Calculated properties

At the PBEsol level, a neutral iodine vacancy in a sheet of magnesium iodide (36-atom cell) shows a height between the outermost atoms of 3.455 Å, a mean outward shift of the defect site's first shell of neighbours of -0.059 Å and a largest shift of a host atom of 0.137 Å.
According to r²SCAN+rVV10, an ultrathin sheet of brucite H₂MgO₂ in P-3m1, #164 (4 layers) has a height between the outermost atoms of 17.82 Å and a mean spacing of the layers of 4.614 Å.
According to PBE, a silicon-for-bismuth substitution in a sheet of bismuth telluroiodide (under +0.75% of biaxial strain in its plane, 25% Si) has a height between the outermost atoms of 3.724 Å, a mean distance from the doped site to its 6 nearest neighbours of 3.036 Å and a change in area per atom of 0.000 %.
According to PBEsol, a neutral W-on-Te antisite in a sheet of WTe2 (36-atom cell) has a height between the outermost atoms of 3.882 Å, a mean outward shift of the defect site's first shell of neighbours of 0.241 Å and a largest shift of a host atom of 0.269 Å.
According to r2SCAN, Cl substituting for S in a sheet of MoS2 (7.14% Cl) has a height between the outermost atoms of 3.254 Å, a mean distance from the doped site to its 3 nearest neighbours of 2.545 Å and a change in area per atom of 0.828 %.
According to PBE, a neutral Bi-on-Se antisite in a sheet of BiSbSeTe2 (20-atom cell) has a height between the outermost atoms of 7.562 Å, a mean outward shift of the defect site's first shell of neighbours of 0.081 Å and a largest shift of a host atom of 0.194 Å.
At the PBEsol level, a neutral selenium vacancy (site 2 of 4) in a sheet of BiSb₃Se₄Te₂ (20-atom cell) shows a height between the outermost atoms of 7.109 Å, a mean outward shift of the defect site's first shell of neighbours of -0.040 Å and a largest shift of a host atom of 0.113 Å.
According to LDA, a neutral tellurium vacancy (site 3 of 6) in a sheet of BiSb₃Te₆ (20-atom cell) has a height between the outermost atoms of 7.318 Å, a mean outward shift of the defect site's first shell of neighbours of -0.150 Å and a largest shift of a host atom of 0.303 Å.
At the PBE+D3(BJ) level, an ultrathin sheet of magnesium aluminum hydride in P-3m1, #164 (1 layer) shows a height between the outermost atoms of 6.821 Å and a lattice constant a of 5.177 Å.
At the PBEsol level, a neutral tungsten vacancy in a sheet of ReMoW₂S₈ (36-atom cell) shows a height between the outermost atoms of 3.143 Å, a mean outward shift of the defect site's first shell of neighbours of 0.012 Å and a largest shift of a host atom of 0.182 Å.
According to PBEsol, a neutral Cu vacancy in a sheet of CuAl2S4 (28-atom cell) (remark: doubtful: a reported test of magnetic order or of stability may not show what is said of it) has a height between the outermost atoms of 10.20 Å, a mean outward shift of the defect site's first shell of neighbours of 0.734 Å and a largest shift of a host atom of 2.477 Å.
According to PBEsol, neutral sulfur on the tungsten site in a sheet of MoWS₄ (36-atom cell) has a height between the outermost atoms of 3.146 Å, a mean outward shift of the defect site's first shell of neighbours of 0.047 Å and a largest shift of a host atom of 0.096 Å.
At the PBE level, an antimony-for-germanium substitution in a sheet of germanium telluride (25% Sb) shows a height between the outermost atoms of 2.954 Å, a mean distance from the doped site to its 3 nearest neighbours of 2.999 Å and a change in area per atom of 5.621 %.
According to r2SCAN, a neutral antimony vacancy in a sheet of BiSbSe₃ (35-atom cell) has a height between the outermost atoms of 7.034 Å, a mean outward shift of the defect site's first shell of neighbours of 0.039 Å and a largest shift of a host atom of 0.220 Å.
At the r2SCAN level, neutral silicon on the phosphorus site (site 3 of 3) in a sheet of silicon phosphide (36-atom cell) shows a height between the outermost atoms of 4.673 Å, a mean outward shift of the defect site's first shell of neighbours of 0.060 Å and a largest shift of a host atom of 0.120 Å.
According to r2SCAN, an arsenic-for-sulfur substitution in a sheet of copper tungsten sulfide (12.5% As) has a height between the outermost atoms of 2.657 Å, a mean distance from the doped site to its 3 nearest neighbours of 2.395 Å and a change in area per atom of 0.736 %.
According to r2SCAN, a phosphorus-for-sulfur substitution in a sheet of Nb₂CS₂ (7.14% P) has a height between the outermost atoms of 5.704 Å, a mean distance from the doped site to its 3 nearest neighbours of 2.524 Å and a change in area per atom of -0.330 %.
According to r2SCAN, a neutral As vacancy in a sheet of BAs (32-atom cell) has a height between the outermost atoms of 0.029 Å, a mean outward shift of the defect site's first shell of neighbours of -0.311 Å and a largest shift of a host atom of 0.677 Å.